Task: estimate the PBE+D3(BJ) result for 2H-SnS2 (space group No. 164).
Answer: incompressibility 36 GPa
Measurements on it find a bulk modulus of 29 GPa (berndtite, single crystal, isothermal, linear P-V fit to 5 GPa, static compression).

Q: What does DFT (r2SCAN) give for InSc2B2N5 (space group No. 71)?
A: The mean density of states in a window of roughly ±0.2 eV centred on EF is 0.087 states/eV per atom.

Q: What does SevenNet-l3i5 (machine-learned potential) give for Al2CuRuNi2 (space group No. 115) (at 10 GPa)?
A: The volume is 14 Å³/atom.

Task: estimate the DFT (LDA) result for InBN2 (space group R3m).
Answer: conduction-band effective mass 0.21 m₀

Task: estimate the LAK result for MoFe2B4 (space group Immm) (+1.5% uniaxial strain along [001], other dimensions held) (remark: doubtful: the cells may be in different spin or electronic states, so their differences needn't come from the stated change).
Answer: mean density of states in a window of roughly ±0.2 eV centred on EF 0.440 states/eV per atom, spin polarization ratio near the Fermi energy -34.18 % and largest local magnetic moment (spin contribution) 2.114 Bohr magnetons

Q: What does RPBE give for a sheet of Sn3VS8 (biaxially strained in plane by +1.5%) (remark: doubtful: the cells may be in different spin or electronic states, so their differences needn't come from the stated change)?
A: The work function Φ is 6.2 eV.

Task: estimate the WC result for ordered In0.5Ga0.5AlSe3 (space group No. 146) (-1% strain applied along the [11-20] axis).
Answer: volume 22 Å³/atom

Q: What does PET-OMat-S (machine-learned potential) give for Al2NP (space group No. 156)?
A: The lowest zone-centre optic mode frequency (negative when imaginary) is 149.2 1/cm.

Task: estimate the DFT (PBE) result for In6PAs4Sb (space group No. 6) ((001)-plane biaxial strain: +1%).
Answer: theoretical Eg 0.0 eV

Q: What does DFT (r2SCAN) give for ordered Ta0.5Nb0.5S0.5Se1.5 (space group No. 156) (remark: doubtful: it includes the strain energy of another functional's geometry)?
A: The formation energy is -1.0 eV per atom.

Task: estimate the DFT (PBE) result for CuNb (space group No. 187).
Answer: formation energy 0.2 eV per atom

Task: estimate the DFT (PBEsol) result for Cu2ZnZrS4 (space group I-42m) (-2.25% uniaxial strain along [001]).
Answer: volume 19 Å³/atom

Task: estimate the DFT (PBEsol) result for ordered VS1.5Se0.5 (space group No. 156) (fixed Hf2S3Se cell).
Answer: largest local magnetic moment (spin contribution) 1.058 Bohr magnetons

Task: estimate the PET-MAD-S 1.6 (machine-learned potential) result for Li2MgZrO4 (space group I-4m2) (+0.8% uniaxial strain along [001]).
Answer: lowest zone-centre optic mode frequency (negative when imaginary) -106.6 1/cm

Task: estimate the DFT (PBEsol) result for K2BiCPO7 (space group P21/m) (+3% uniaxial strain along [100]).
Answer: longest C–neighbour distance in the first coordination sphere 1.325 Å and mean strain normal to the load axis -0.882 %

Q: What does DFT (PBE) give for Hf4ScN5 (space group No. 87) (uniaxially strained by -3% along [110], zero transverse strain)?
A: The mean nearest-neighbour (NN) spacing is 2.208 Å, the d_min(Hf–first shell) is 2.206 Å and the longest Hf–neighbour distance in the first coordination sphere is 2.265 Å.

Task: estimate the DFT (PBE) result for PtPd3Ge2Si2 (space group No. 6) (+1% strain applied along the [100] axis).
Answer: volume 16 Å³/atom

Q: What does MACE-MPA-0 (machine-learned potential) give for GaZn2AgO4 (space group No. 10)?
A: The incompressibility is 136 GPa.

Task: estimate the rSCAN result for ordered Pd2Ge0.5Sn0.5 (space group No. 187).
Answer: volume 16 Å³/atom

Task: estimate the PET-OMAD-S (machine-learned potential) result for Ti4Si3Ge (space group P2/m).
Answer: incompressibility 127 GPa

Q: What does DFT (PBE) give for Ge3Si3N8 (space group Cc) (-1.2% biaxial strain in the (001) plane)?
A: The lattice parameter a is 7.956 Å, the b-axis length is 13.74 Å, the lattice parameter c is 5.874 Å, the calculated density is 4.285 g/cm^3, the mean nearest-neighbour (NN) spacing is 1.764 Å and the d_min(N–first shell) is 1.722 Å.

Q: What does SCAN give for ordered Zr1.5Ti0.5O3Se (space group No. 6) (remark: doubtful: it includes the strain energy of another functional's geometry)?
A: The formation energy is -3.0 eV per atom.

Q: What does RPBE give for Al2In2O3S3 (space group No. 146) (at 5 GPa)?
A: The theoretical Eg is 0.0 eV.

Q: What does PET-MAD-S 1.6 (machine-learned potential) give for Ge4WSiO8 (space group No. 10) (remark: without LO-TO splitting)?
A: The maximum zone-center phonon frequency (no LO-TO splitting) is 759 1/cm.